trigonal aluminum vanadium carbide (AlVC2) (P3m1), [0001] axis strained uniaxially by +1% / PBEsol / calculated band-gap energy: 0.00 eV
trigonal tungsten molybdenum oxide (W2MoO9) (P-3m1), +3.6% biaxial strain parallel to (0001) / MACE-MPA-0 (machine-learned potential) / energy relative to the unstrained structure: 29.26 meV atom⁻¹ / mean biaxial stress (tension positive): 8.863 GPa
orthorhombic barium lanthanum tantalum oxide (Ba2LaTaO6) (Pmm2) / HSE06 / calculated min. direct gap: 4.767 eV
monoclinic intermetallic Zn2PbSn (Pm) / PBE / average DOS within approximately ±0.2 eV of the Fermi level: 0.403 states/eV per atom / average vF: 11.08 10⁵ m/s
trigonal intermetallic Ni2In3 (P-3m1), pressurized to 3 GPa / LDA / average DOS within approximately ±0.2 eV of the Fermi level: 0.311 states/eV per atom
orthorhombic ordered Mg0.4Hg0.6S (Imm2) / PBEsol / calculated min. direct gap: 0.690 eV
orthorhombic lutetium scandium vanadium oxide (Lu3ScV4O16) (C222) / PBE+U / formation enthalpy: -3.17 eV atom⁻¹
hexagonal TiSiC2 (P63mc), pressurized to 8 GPa / CHGNet 0.3.0 (machine-learned potential) / frequency of the lowest Γ-point optical mode (negative values denote imaginary frequencies): 15.31 cm⁻¹